Simulation summary

Crystal & Symmetry & System & Method & Remark & Result \\
\hline
tetragonal Cu2GaInS4 & I-4, no. 82 & -1.5% biaxial strain in the (001) plane & MACE-MPA-0+D3(BJ) (machine-learned potential) & - & energy relative to the unstrained cell 1.979 meV/atom; mean in-plane stress, positive in tension -1.080 GPa \\
Mo3P & I-42m & -0.75% uniaxial strain along [001] & r2SCAN+D3(BJ)-ATM & doubtful: it includes the strain energy of another functional's geometry & energy relative to the unstrained cell 1.189 meV/atom \\
trigonal MgN2Sn & P3m1, no. 156 & -2% biaxial strain in the (0001) plane & MACE-MPA-0+D3(BJ) (machine-learned potential) & - & energy relative to the unstrained cell 9.218 meV/atom; mean in-plane stress, positive in tension -5.367 GPa \\
orthorhombic CoMoNbRu & Pmmm, no. 47 & -2.4% biaxial strain in the (001) plane & MACE-MPA-0 (machine-learned potential) & - & energy relative to the unstrained cell 15.59 meV/atom; mean in-plane stress, positive in tension -7.633 GPa \\
MgCdSSe & Pmm2 & -3% biaxial strain in the (001) plane & PET-OMAD-S (machine-learned potential) & - & energy relative to the unstrained cell 6.572 meV/atom; mean in-plane stress, positive in tension -1.443 GPa \\
trigonal AlHfN3Ti3 & P-3m1, no. 164 & +1.2% uniaxial strain along [0001] & DFT-LDA & - & energy relative to the unstrained cell 1.669 meV/atom; uniaxial stress, positive in tension 3.918 GPa \\
orthorhombic CoFeNi2 & Pmmm, no. 47 & -3% biaxial strain in the (001) plane, other dimensions held & SevenNet-l3i5 (machine-learned potential) & - & energy relative to the unstrained cell 30.71 meV/atom; mean in-plane stress, positive in tension -16.73 GPa \\
hexagonal AlB4Ga3N4P4 & P-6m2, no. 187 & +3% biaxial strain in the (0001) plane & PET-OMat-S+D3(BJ) (machine-learned potential) & - & energy relative to the unstrained cell 43.01 meV/atom; mean in-plane stress, positive in tension 14.81 GPa \\
rhombohedral KAsF6 & R-3 & +1.5% uniaxial strain along [11-20] & PET-MAD-S 1.6 (machine-learned potential) & - & energy relative to the unstrained cell 0.362 meV/atom; uniaxial stress, positive in tension 0.535 GPa \\
hexagonal AlB2N3 & P6_3mc, no. 186 & +1% biaxial strain in the (0001) plane, other dimensions held & DFT-LDA & - & energy relative to the unstrained cell 3.115 meV/atom; mean in-plane stress, positive in tension 7.112 GPa \\
ScMg2Se3F & P-6m2 & -1.5% biaxial strain in the (0001) plane & DFT (PBE) & - & energy relative to the unstrained cell 4.834 meV/atom; mean in-plane stress, positive in tension -2.723 GPa \\
WMoS2Se2 & - & sheet, +1.5% biaxial strain in its plane & GFN1-xTB (tight binding) & - & energy relative to the unstrained cell 4.852 meV/atom; mean in-plane stress, positive in tension 1.622 N/m \\